InGaZnO<sub>4</sub> (amorphous, quench rate = 270 K/ps), O atom (bonded to 4 Zn; 2.90 Å from the defect) at an O vacancy (charge +2; the missing O was bonded to 1 In, 1 Ga and 1 Zn; nearest metals Zn at 1.9 Å, In at 2.2 Å, Zn at 2.5 Å, Ga at 3.1 Å and Zn at 3.4 Å)
functional: HSE06 on r2SCAN geometries
remark: such values missed their lab check; a learned potential made the glass; includes a lasting rearrangement of the glass
¹⁷O quadrupole coupling C_Q (eQV_zz/h): 2.44 MHz

ScAl [Pm-3m], Re on Sc's site
functional: r2SCAN
QTAIM atomic charge q(Re): -3.41 e
Re site moment, m(Re): 0 μ_B
relaxation volume ΔV<sub>rel</sub>: -5.5 Å^3
shortest rhenium-aluminum distance: 2.50 angstrom
shortest rhenium-scandium distance: 2.91 angstrom

cubic ruthenium aluminide [Pm-3m, No. 221], Mn_Al-O_i pair, CsCl type structure, 108-site supercell
functional: r2SCAN
distance between the manganese and oxygen atoms in the most energetically favorable arrangement found: 4.50 angstrom

orthorhombic disilicon dinitride oxide [Cmc2<sub>1</sub>, No. 36], sinoite structure, axes c < b < a, in tension along [100], other stresses relaxed
functional: PBEsol
true stress at 1% elongation: 2.70 GPa
true stress at 2.5% elongation: 6.82 GPa
true stress at 5% elongation: 13.8 GPa
true stress at 7.5% elongation: 20.7 GPa
true stress at 10% elongation: 27.5 GPa
true stress at 12.5% elongation: 34.2 GPa

(001)Si/Si<sub>4</sub>O<sub>5</sub>N<sub>2</sub> structure, N vacancy (charge -1; 1.6 Å into the amorphous Si4O5N2 from the interface; nearest its centre are Si at 1.0 Å, Si at 1.5 Å and Si at 2.1 Å) in a stack
functional: PBEsol on HSE06 geometries
remark: atoms' shifts narrowly missed their lab check; one small model of the interface
defect-induced Si 2p BE shift in the initial-state approximation (one atom, 1.0 Å from the defect center): -1.49 eV
defect-induced Si 2p BE shift in the initial-state approximation (one atom, 1.5 Å from the defect center): -0.61 eV
defect-induced Si 2p BE shift in the initial-state approximation (one atom, 2.1 Å from the defect center): -0.80 eV
defect-induced initial-state N 1s binding-energy shift for one atom 2.5 Å from the defect center (lower-valued of 2 site types at that distance): -0.55 eV
change in N 1s binding energy on introducing the defect (initial-state model, single atom, higher in value of 2 kinds of site 2.5 Å from the defect centre): -0.49 eV
defect-induced N 1s BE shift in the initial-state approximation (one atom, 2.7 Å from the defect center): -0.34 eV

rhombohedral perovskite LAO, H<sub>i</sub> defect, charge -1, Ci symmetry, local vibrational mode: the 3rd highest of 3
functional: r2SCAN
change in harmonic wavenumber upon deuteration at the defect's H site: -286.9 cm-1
ratio of harmonic wavenumbers before and after replacing the H atom in the defect with deuterium: 1.354

amorphous In-Zn mixed oxide with a molar In-to-Zn ratio of 5:1, O atom (bonded to 4 In at 2.10 to 2.42 Å), defect-free, quenched sample 5
functional: r2SCAN
remark: such values missed their lab check; a learned potential made the glass
¹⁷O quadrupole coupling C_Q (eQV_zz/h): 2.48 MHz
electric field gradient asymmetry parameter: 0.56

Si at the [1-10]-tilt Σ11 (332) symmetric grain boundary in fcc Al, 0.89 solute atoms per nm²
functional: r2SCAN
remark: this method missed its lab check
ΔE<sub>seg</sub> of the lowest-energy segregation site vs. the most stable bulk Al site (negative = favourable): -0.32 eV